First-principles data

Formula  Symmetry  Case  Method  Relative change in the (001) interplanar spacing [%]
tetragonal Fe₂WCSn  P4/mmm  +1% biaxial strain parallel to (001)  PBEsol  -0.363
tetragonal Ce₂CuRuSi₂  P4̄m2  +0.75% biaxial strain parallel to (001)  PBEsol  -0.673
Nb2Si3C5  I-4m2  -1.2% biaxial strain in the (001) plane  r²SCAN  1.023
tetragonal Pt₅CuP  P4/mmm  -0.75% biaxial strain parallel to (001)  r²SCAN  0.846
tetragonal RhSn₂  I4/mcm  -1% biaxial strain parallel to (001)  r²SCAN  0.858
FeSn4  P4/mcc  +1% biaxial strain in the (001) plane  PBEsol  -0.863
tetragonal WPd₃Cu₂  P4/mmm  -2% biaxial strain parallel to (001)  r²SCAN  2.921
Na2SiMoN4  I-4  +3% biaxial strain in the (001) plane  HSE06  -3.086
Mg5PdIn2  I4/mmm  +0.5% biaxial strain in the (001) plane  r²SCAN  -0.504
tetragonal Ti₅MoCo₄  P4/mmm  +2.25% biaxial strain parallel to (001)  r²SCAN  -1.440
r-TiAl₂  -  +3% biaxial strain parallel to (001)  r²SCAN  -1.815
tetragonal germanium diselenide  I4̄2d  +2.4% biaxial strain parallel to (001)  HSE06  -2.365